Relaxed structures from a DFT study of As on Se's site at the Zn core of the 30° Shockley partial in ZnSe (F-43m)

They can include metastable forms and reference structures, such as a clean host or a free molecule. Learned potentials proposed many of the starting structures, and made any amorphous part.

The defect in the dipole's cell (AsSe287Zn288, charge -1), relaxed in r2SCAN:
576
Lattice="21.4935 -19.6491 0.9503 20.2659 19.6491 -1.1305 0 0 16.0278" pbc="T T T"
Se 11.008 9.372 -0.538
Zn 27.24 10.264 -0.521
Se 27.237 12.69 -0.484
Se 15.691 6.11 -0.379
Zn 24.958 6.978 -0.41
Se 17.989 9.381 -0.378
Se 24.938 9.416 -0.429
Zn 13.33 10.183 -0.439
Zn 20.299 10.215 -0.375
Se 13.356 12.651 -0.439
Se 20.311 12.665 -0.356
Zn 15.69 13.462 -0.359
Zn 22.625 13.505 -0.386
Zn 22.725 3.688 -0.266
Se 22.666 6.133 -0.348
Zn 18.002 6.926 -0.345
Se 22.662 15.95 -0.32
Zn 18.053 16.773 -0.268
Se 25.243 -0.425 -0.067
Zn 20.612 0.406 -0.083
Zn 27.489 0.465 -0.091
Zn 13.693 0.389 -0.032
Se 16.165 -3.693 0.147
Se 23.119 -3.684 0.095
Zn 18.451 -2.867 0.085
Zn 25.428 -2.884 0.122
Se 27.866 -6.95 0.248
Se 30.205 -3.626 0.231
Se 13.919 -6.968 0.33
Zn 30.19 -6.127 0.32
Zn 11.545 -2.864 0.288
Zn 9.29 -6.145 0.541
Se 9.272 -3.73 0.614
Zn 32.572 -2.895 0.552
Se 37.231 -3.748 0.658
Zn 4.718 -2.85 0.747
Se 32.745 -0.406 0.843
Se 39.688 -0.422 0.818
Zn 37.356 0.377 0.757
Se 4.805 -0.401 0.854
Zn 2.535 0.425 0.949
Zn 9.389 0.278 1.047
Se 37.587 2.853 1.064
Zn 5.118 3.673 1.191
Zn 33.086 3.8 1.199
Se 33.063 6.219 1.277
Zn 30.737 0.665 1.422
Se 9.818 2.76 1.365
Zn 7.519 6.896 1.397
Se 30.75 3.035 1.462
Se 12.166 6.042 1.535
Zn 28.415 7.033 1.46
Se 28.408 9.456 1.47
Zn 26.083 13.514 1.533
Zn 12.172 3.534 1.589
Se 26.133 6.161 1.59
Zn 14.479 6.883 1.612
Se 14.494 9.357 1.572
Se 21.466 9.396 1.626
Zn 16.814 10.178 1.625
Zn 23.772 10.233 1.581
Se 16.843 12.634 1.644
Se 23.772 12.673 1.607
Se 16.957 2.848 1.725
Se 23.9 2.858 1.747
Zn 19.252 3.668 1.747
Zn 26.163 3.726 1.666
Se 19.188 6.12 1.665
Zn 21.489 6.949 1.654
Zn 19.158 13.481 1.655
Se 19.209 15.933 1.722
Zn 21.532 16.779 1.7
Se 21.787 -0.421 1.937
Se 28.693 -0.407 1.941
Zn 17.148 0.399 1.917
Zn 24.066 0.414 1.92
Se 14.882 -0.427 1.973
Se 24.252 -16.767 2.105
Zn 19.626 -15.955 2.131
Se 19.631 -3.684 2.098
Se 26.638 -3.677 2.147
Zn 14.973 -2.87 2.139
Zn 21.93 -2.873 2.085
Se 19.703 -13.495 2.207
Se 26.661 -13.505 2.224
Zn 22.024 -12.677 2.188
Se 22.043 -10.216 2.211
Zn 17.415 -9.392 2.249
Zn 24.365 -9.412 2.226
Se 17.385 -6.948 2.229
Se 24.356 -6.946 2.191
Zn 26.677 -6.152 2.235
Zn 19.69 -6.134 2.18
Zn 28.964 -2.895 2.188
Zn 15.127 -12.646 2.289
Se 29.021 -10.262 2.315
Se 15.104 -10.21 2.329
Se 31.356 -6.953 2.345
Zn 12.75 -6.136 2.335
Se 12.704 -3.717 2.285
Zn 31.341 -9.442 2.399
Zn 10.461 -9.386 2.481
Se 10.446 -6.964 2.529
Zn 33.696 -6.17 2.505
Se 33.739 -3.695 2.568
Zn 36.104 -2.891 2.65
Zn 8.131 -2.823 2.627
Se 5.827 -3.708 2.734
Se 36.243 -0.432 2.85
Zn 34 0.446 2.848
Zn 40.856 0.412 2.808
Se 1.384 -0.413 2.949
Zn 6.015 0.368 2.863
Se 8.226 -0.464 2.977
Zn 36.483 3.707 3.061
Se 6.264 2.842 3.195
Se 34.152 2.883 3.18
Zn 31.912 7.029 3.295
Zn 8.663 3.504 3.381
Se 8.673 6.033 3.405
Zn 29.558 3.828 3.474
Se 29.589 6.237 3.453
Zn 10.989 6.876 3.515
Se 11.005 9.367 3.465
Zn 27.24 10.263 3.486
Se 27.237 12.689 3.522
Se 13.434 2.798 3.632
Se 15.689 6.103 3.626
Zn 24.958 6.978 3.598
Se 17.99 9.376 3.631
Se 24.938 9.416 3.578
Zn 13.329 10.181 3.564
Zn 20.301 10.211 3.632
Se 13.355 12.655 3.566
Zn 15.688 13.464 3.64
Zn 22.629 13.502 3.622
Se 27.334 2.891 3.676
Zn 15.727 3.638 3.702
Zn 22.725 3.687 3.742
Se 22.666 6.133 3.66
Zn 18 6.92 3.661
Se 20.314 12.661 3.653
Se 22.666 15.948 3.691
Zn 18.073 16.761 3.733
Se 20.441 2.852 3.764
Se 11.444 -0.51 3.858
Se 18.327 -0.419 3.938
Se 25.245 -0.425 3.942
Zn 20.607 0.405 3.924
Zn 27.49 0.465 3.919
Zn 13.652 0.325 3.979
Se 20.772 -16.778 4.126
Zn 23.101 -15.953 4.111
Se 23.121 -3.685 4.102
Zn 18.445 -2.866 4.091
Zn 25.43 -2.885 4.129
Se 23.173 -13.49 4.189
Zn 18.564 -12.672 4.217
Zn 25.505 -12.687 4.22
Se 18.568 -10.219 4.247
Se 25.53 -10.216 4.235
Zn 20.883 -9.405 4.214
Se 20.863 -6.949 4.186
Zn 16.212 -6.127 4.233
Zn 23.176 -6.144 4.187
Se 16.156 -3.687 4.151
Se 30.206 -3.624 4.236
Se 16.245 -13.493 4.284
Zn 13.943 -9.391 4.34
Zn 27.861 -9.424 4.301
Se 13.915 -6.96 4.333
Se 27.866 -6.942 4.254
Zn 30.192 -6.127 4.328
Zn 11.562 -2.844 4.327
Se 11.625 -10.196 4.47
Zn 9.286 -6.13 4.552
Se 9.271 -3.722 4.611
Zn 32.567 -2.909 4.568
Se 37.232 -3.725 4.663
Zn 4.722 -2.851 4.758
Se 39.691 -0.427 4.809
Se 4.809 -0.402 4.877
Se 32.77 -0.415 4.852
Zn 37.405 0.408 4.85
Zn 2.542 0.426 4.962
Se 37.581 2.862 5.064
Zn 5.11 3.679 5.184
Zn 33.091 3.787 5.202
Se 33.065 6.207 5.279
Zn 30.749 0.666 5.413
Se 9.899 2.768 5.437
Zn 7.513 6.909 5.374
Se 30.755 3.033 5.463
Se 12.185 6.088 5.54
Zn 28.413 7.032 5.469
Se 28.407 9.455 5.479
Zn 26.091 13.52 5.539
Zn 12.206 3.606 5.587
Se 26.131 6.161 5.598
Zn 14.501 6.904 5.616
Se 14.5 9.374 5.578
Se 21.468 9.397 5.634
Zn 16.82 10.19 5.629
Zn 23.774 10.236 5.589
Se 16.842 12.649 5.645
Se 23.779 12.677 5.616
Se 16.952 2.849 5.729
Zn 26.163 3.726 5.674
Se 19.187 6.119 5.672
Zn 21.488 6.949 5.661
Zn 19.162 13.481 5.661
Se 19.209 15.935 5.731
Zn 21.533 16.779 5.706
Zn 10.274 0.28 5.766
Se 23.9 2.858 5.755
Zn 19.248 3.667 5.753
Se 21.787 -0.421 5.943
Se 28.709 -0.408 5.946
Zn 17.148 0.401 5.929
Zn 24.065 0.414 5.927
Se 14.884 -0.43 5.99
Se 24.248 -16.766 6.112
Zn 19.639 -15.954 6.137
Se 19.63 -3.684 6.102
Zn 21.928 -2.873 6.091
Se 19.702 -13.496 6.215
Se 26.658 -13.5 6.224
Zn 22.025 -12.678 6.196
Se 22.043 -10.217 6.218
Zn 24.366 -9.413 6.235
Se 17.384 -6.949 6.233
Se 24.357 -6.946 6.199
Zn 26.679 -6.153 6.245
Zn 19.689 -6.134 6.185
Se 26.642 -3.677 6.154
Zn 14.982 -2.87 6.157
Zn 28.968 -2.897 6.199
Zn 15.123 -12.644 6.296
Se 29.019 -10.254 6.313
Se 15.102 -10.21 6.333
Zn 17.414 -9.393 6.254
Zn 12.752 -6.15 6.349
Se 12.716 -3.73 6.304
Zn 31.343 -9.446 6.404
Se 31.356 -6.955 6.352
Zn 10.459 -9.389 6.489
Se 10.445 -6.967 6.533
Zn 33.695 -6.18 6.517
Se 33.735 -3.701 6.58
Zn 8.164 -2.856 6.647
Se 5.844 -3.697 6.742
Zn 36.095 -2.904 6.67
Se 36.237 -0.438 6.846
Zn 40.85 0.415 6.822
Se 8.216 -0.436 6.904
Zn 5.983 0.444 6.873
Zn 33.996 0.457 6.877
Se 1.374 -0.412 6.952
Zn 36.481 3.711 7.08
Se 6.277 2.886 7.192
Se 34.152 2.886 7.191
Zn 31.913 7.022 7.3
Zn 8.673 3.622 7.368
Se 8.667 6.103 7.399
Zn 29.562 3.822 7.484
Se 29.59 6.233 7.459
Zn 11.001 6.887 7.53
Se 11.009 9.376 7.475
Zn 27.239 10.265 7.494
Se 27.236 12.692 7.531
Se 13.446 2.829 7.638
Se 15.691 6.11 7.635
Zn 24.957 6.979 7.605
Se 17.99 9.38 7.635
Se 24.938 9.416 7.586
Zn 13.332 10.184 7.575
Zn 20.301 10.213 7.639
Se 13.357 12.656 7.577
Zn 22.629 13.503 7.628
Se 27.337 2.889 7.682
Zn 15.747 3.649 7.715
Zn 22.724 3.688 7.749
Se 22.665 6.133 7.667
Zn 18.002 6.925 7.669
Se 20.314 12.663 7.66
Zn 15.689 13.464 7.651
Se 22.665 15.949 7.696
Zn 18.072 16.761 7.745
Se 20.44 2.853 7.77
Se 11.453 -0.464 7.938
Se 18.333 -0.42 7.945
Se 25.25 -0.424 7.948
Zn 20.611 0.406 7.932
Zn 27.498 0.463 7.926
Zn 13.694 0.389 7.982
Se 20.77 -16.777 8.135
Zn 23.104 -15.952 8.121
Se 23.12 -3.684 8.108
Zn 18.45 -2.868 8.099
Zn 25.43 -2.883 8.136
Se 23.174 -13.49 8.197
Zn 18.564 -12.67 8.226
Zn 25.51 -12.691 8.23
Se 25.531 -10.22 8.243
Zn 20.882 -9.404 8.221
Se 20.862 -6.948 8.193
Zn 16.215 -6.133 8.24
Zn 23.174 -6.143 8.193
Se 16.164 -3.693 8.161
Se 30.206 -3.629 8.245
Se 16.244 -13.491 8.29
Se 18.567 -10.218 8.253
Zn 13.943 -9.396 8.348
Zn 27.865 -9.436 8.312
Se 13.918 -6.968 8.344
Se 27.867 -6.95 8.262
Zn 30.191 -6.132 8.338
Zn 11.545 -2.864 8.303
Se 11.625 -10.202 8.476
Zn 9.29 -6.144 8.556
Se 9.273 -3.729 8.628
Zn 32.565 -2.915 8.587
Se 37.23 -3.725 8.673
Zn 4.722 -2.85 8.762
Se 39.692 -0.427 8.815
Se 4.81 -0.401 8.867
Se 32.772 -0.421 8.856
Zn 37.407 0.407 8.867
Zn 2.543 0.428 8.963
Zn 9.39 0.278 9.062
Se 37.581 2.862 9.072
Zn 5.121 3.674 9.205
Zn 33.092 3.786 9.225
Se 33.066 6.206 9.285
Zn 30.756 0.661 9.434
Se 9.818 2.761 9.378
Zn 7.519 6.895 9.412
Se 30.756 3.03 9.473
Se 12.166 6.042 9.548
Zn 28.413 7.033 9.474
Se 28.407 9.456 9.484
Zn 26.083 13.515 9.549
Zn 12.172 3.534 9.603
Se 26.132 6.16 9.604
Zn 14.479 6.883 9.626
Se 14.493 9.357 9.585
Se 21.466 9.396 9.641
Zn 16.813 10.181 9.635
Zn 23.771 10.233 9.596
Se 16.84 12.638 9.649
Se 23.772 12.673 9.623
Se 16.956 2.848 9.739
Zn 26.163 3.725 9.679
Se 19.187 6.12 9.679
Zn 21.488 6.949 9.669
Zn 19.157 13.482 9.669
Se 19.206 15.935 9.741
Zn 21.53 16.778 9.714
Se 23.9 2.857 9.761
Zn 19.251 3.668 9.761
Se 21.789 -0.421 9.95
Zn 17.147 0.399 9.931
Zn 24.067 0.413 9.933
Se 14.882 -0.427 9.987
Se 28.711 -0.41 9.954
Se 24.254 -16.765 10.118
Zn 19.639 -15.952 10.149
Se 19.631 -3.684 10.111
Zn 21.93 -2.873 10.099
Se 19.701 -13.495 10.222
Se 26.661 -13.504 10.237
Zn 22.024 -12.677 10.204
Se 22.042 -10.217 10.224
Zn 24.364 -9.412 10.24
Se 17.385 -6.949 10.243
Se 24.355 -6.946 10.205
Zn 26.677 -6.153 10.25
Zn 19.69 -6.134 10.194
Se 26.639 -3.677 10.159
Zn 14.974 -2.87 10.153
Zn 28.966 -2.9 10.21
Zn 15.124 -12.644 10.308
Se 29.02 -10.264 10.329
Se 15.103 -10.21 10.341
Zn 17.415 -9.393 10.263
Zn 12.749 -6.136 10.349
Se 12.705 -3.717 10.3
Zn 31.34 -9.445 10.415
Se 31.355 -6.957 10.361
Zn 10.46 -9.385 10.494
Se 10.445 -6.964 10.542
Zn 33.694 -6.177 10.53
Se 33.735 -3.703 10.592
Zn 8.131 -2.823 10.642
Se 5.827 -3.707 10.749
Zn 36.098 -2.896 10.692
Se 36.246 -0.438 10.842
Zn 40.859 0.414 10.836
Zn 6.015 0.368 10.88
Zn 34.006 0.443 10.9
Se 8.226 -0.464 10.992
Se 1.385 -0.413 10.954
Zn 36.486 3.71 11.1
Se 6.263 2.841 11.209
Se 34.155 2.882 11.204
Zn 31.913 7.027 11.305
Zn 8.662 3.502 11.395
Se 8.672 6.031 11.419
Zn 29.559 3.827 11.491
Se 29.59 6.236 11.463
Zn 10.988 6.873 11.529
Se 11.003 9.362 11.48
Zn 27.239 10.263 11.501
Se 27.236 12.689 11.537
Se 13.434 2.798 11.646
Se 15.688 6.102 11.639
Zn 24.957 6.978 11.612
Se 17.988 9.378 11.642
Se 24.938 9.415 11.593
Zn 13.327 10.178 11.579
Zn 20.298 10.214 11.646
Se 13.353 12.646 11.584
Zn 22.625 13.504 11.636
Se 27.335 2.888 11.687
Zn 15.726 3.638 11.716
Se 22.665 6.133 11.674
Zn 17.998 6.922 11.674
Se 20.31 12.664 11.668
Zn 15.686 13.465 11.652
Se 22.662 15.949 11.707
Zn 18.048 16.774 11.75
Se 20.441 2.853 11.778
Zn 22.725 3.687 11.756
Se 11.444 -0.511 11.872
Zn 20.607 0.405 11.937
Zn 27.496 0.461 11.933
Se 18.327 -0.419 11.952
Se 25.248 -0.426 11.953
Zn 13.652 0.324 11.994
Se 20.772 -16.775 12.142
Zn 23.102 -15.953 12.125
Se 23.121 -3.684 12.115
Zn 18.445 -2.867 12.105
Zn 25.431 -2.885 12.143
Se 23.173 -13.49 12.203
Zn 18.564 -12.67 12.237
Zn 25.505 -12.688 12.234
Se 25.529 -10.218 12.249
Zn 20.883 -9.404 12.229
Se 20.863 -6.948 12.2
Zn 16.212 -6.127 12.247
Zn 23.176 -6.144 12.201
Se 16.156 -3.687 12.165
Se 16.245 -13.489 12.297
Se 18.568 -10.218 12.261
Zn 27.859 -9.427 12.315
Se 13.915 -6.961 12.346
Se 27.862 -6.946 12.268
Zn 30.188 -6.133 12.346
Se 30.199 -3.635 12.252
Zn 11.562 -2.844 12.341
Zn 13.943 -9.392 12.355
Se 11.626 -10.198 12.48
Zn 9.286 -6.131 12.566
Se 9.271 -3.722 12.626
Zn 32.559 -2.91 12.601
Se 37.223 -3.743 12.683
Zn 4.718 -2.851 12.773
Se 32.732 -0.423 12.843
Se 39.688 -0.419 12.806
Se 4.804 -0.402 12.891
Zn 2.535 0.423 12.978
Zn 37.367 0.384 12.956
Se 37.594 2.872 13.076
Zn 5.106 3.676 13.198
Zn 33.09 3.796 13.231
Se 33.064 6.216 13.289
Zn 30.735 0.671 13.406
Zn 7.511 6.906 13.388
Se 9.898 2.767 13.451
Se 30.751 3.038 13.476
Zn 28.415 7.031 13.482
Se 28.408 9.454 13.491
Zn 12.205 3.604 13.601
Se 12.184 6.086 13.554
Se 26.133 6.16 13.611
Zn 14.5 6.902 13.63
Se 14.499 9.37 13.592
Se 21.467 9.398 13.647
Zn 16.819 10.19 13.642
Zn 23.773 10.237 13.603
Se 23.777 12.678 13.629
Zn 26.089 13.52 13.553
Se 16.952 2.849 13.743
Zn 26.164 3.725 13.685
Se 19.186 6.12 13.686
Zn 21.488 6.95 13.675
Se 16.839 12.644 13.659
Zn 19.153 13.49 13.675
Se 19.198 15.941 13.744
Zn 21.52 16.782 13.72
Zn 10.272 0.279 13.779
Se 23.901 2.857 13.768
Zn 19.248 3.668 13.766
Zn 17.148 0.401 13.943
Zn 24.066 0.413 13.938
Se 14.884 -0.431 14.004
Se 21.787 -0.421 13.955
Se 28.702 -0.408 13.963
Se 24.244 -16.768 14.127
Se 19.63 -3.684 14.116
Zn 21.929 -2.873 14.105
Zn 19.633 -15.946 14.156
Se 19.707 -13.489 14.231
Se 26.656 -13.503 14.239
Zn 22.027 -12.675 14.212
Se 22.045 -10.214 14.233
Zn 24.367 -9.412 14.249
Se 17.385 -6.948 14.247
Se 24.356 -6.946 14.213
Zn 19.689 -6.134 14.2
Se 26.639 -3.677 14.168
Zn 14.983 -2.87 14.171
Zn 28.966 -2.898 14.214
Zn 15.127 -12.646 14.318
Se 29.015 -10.259 14.328
Se 15.103 -10.21 14.347
Zn 17.415 -9.392 14.27
Zn 26.678 -6.153 14.26
Se 12.716 -3.731 14.317
Zn 31.339 -9.451 14.419
Se 31.348 -6.966 14.367
Zn 12.753 -6.15 14.363
Zn 10.461 -9.39 14.501
Se 10.446 -6.969 14.546
Zn 33.685 -6.174 14.531
Se 33.733 -3.718 14.591
Zn 8.162 -2.856 14.661
Zn 36.095 -2.805 14.692
Se 5.842 -3.697 14.756
Zn 40.829 0.399 14.837
Se 8.214 -0.437 14.918
As 36.226 -0.441 14.857
Zn 5.979 0.442 14.887
Zn 34.061 0.443 14.882
Se 1.367 -0.411 14.966
Zn 36.477 3.692 15.098
Se 6.275 2.884 15.206
Se 34.137 2.905 15.212
Zn 31.915 7.025 15.314
Zn 8.67 3.62 15.382
Se 8.666 6.101 15.413
Zn 29.561 3.824 15.499
Se 29.591 6.234 15.473
Zn 11 6.885 15.544
Se 13.445 2.828 15.652
Se 27.334 2.891 15.695
Zn 15.747 3.649 15.729
Se 20.44 2.853 15.783
Se 11.452 -0.464 15.95
Se 18.333 -0.42 15.959
Se 20.767 -16.783 16.149
Zn 23.094 -15.956 16.136
Se 23.175 -13.492 16.211
Zn 18.56 -12.67 16.241
Zn 25.509 -12.692 16.244
Zn 20.882 -9.403 16.236
Se 20.862 -6.947 16.207
Zn 23.174 -6.143 16.208
Se 16.246 -13.496 16.306
Se 18.567 -10.217 16.268
Se 25.531 -10.221 16.258
Zn 27.864 -9.435 16.326
Zn 16.216 -6.132 16.254
Zn 13.945 -9.397 16.363
Se 11.626 -10.199 16.49
